Simulation summary

When the (11-20) As2GaIn surface in R-3m (9.6 Å thick) is calculated with PBEsol, the surface formation energy is 0.5 J/m².
When the (100) surface of BaCaSb in P4/nmm (9.9 Å film) is calculated with MACE-MPA-0 (machine-learned potential), the surface formation energy is 0.4 J/m².
We ran PBEsol on the (010) surface of Li4CuNCl2 in Immm (14.7 Å film) and found that its surface formation energy is 0.4 J/m².
When the (010) BiGa2In6 surface in C2/m (4.7 Å thick) is calculated with HSE06 (remark: doubtful: it includes the strain energy of another functional's geometry), the surface formation energy is 0.4 J/m².
When the (100) surface of InGaSSe in P2/m (14.2 Å film) is calculated with PBEsol, the surface formation energy is 0.7 J/m².
We ran LDA on the (001) iron surface in Fm-3m (6.8 Å thick) (remark: doubtful: it includes the strain energy of another functional's geometry) and found that its surface formation energy is 4.4 J/m². Measurements on Fe (phase not stated) find a mean surface energy of 2.1 J/m² (generally measured just below melting point).
We ran SevenNet-l3i5 (machine-learned potential) on the (110) surface of Au8Sb in I4/mmm (12.6 Å film) and found that its surface formation energy is 0.8 J/m².
When the (110) InPdPtY surface in F-43m (9.5 Å thick) is calculated with HSE06 (remark: doubtful: it includes the strain energy of another functional's geometry), the surface formation energy is 1.0 J/m².
When the (111) L12 Rh3Ti surface (11.0 Å thick) is calculated with HSE06 (remark: doubtful: it includes the strain energy of another functional's geometry), the surface formation energy is 2.3 J/m².
We ran LDA on the (10-10) surface of Sc2ZrO in P63/mmc (13.6 Å film) (remark: doubtful: it includes the strain energy of another functional's geometry) and found that its surface formation energy is 1.8 J/m².
When the (010) surface of Ag2CdGeSe3Te in Cm (8.4 Å film) is calculated with PET-OMAD-S (machine-learned potential), the surface formation energy is 0.3 J/m².
We ran mBEEF on the (110) AlMgPdPt surface in F-43m (17.4 Å thick) (remark: doubtful: it includes the strain energy of another functional's geometry) and found that its surface formation energy is 1.3 J/m².
We ran PBEsol on the (010) Hg2SeTe surface in Pmn2_1 (9.0 Å thick) and found that its surface formation energy is 0.2 J/m².
We ran r²SCAN on the (10-10) SnY4Zn3 surface in R-3m (7.3 Å thick) and found that its surface formation energy is 1.2 J/m².
When the (11-20) Ca2Ga2SrZn2 surface in R-3m (4.5 Å thick) is calculated with HSE06 (remark: doubtful: it includes the strain energy of another functional's geometry), the surface formation energy is 0.7 J/m².
When the (11-20) Al6CuNiPt2 surface in P3m1 (8.3 Å thick) is calculated with HSE03 (remark: doubtful: it includes the strain energy of another functional's geometry), the surface formation energy is 1.5 J/m².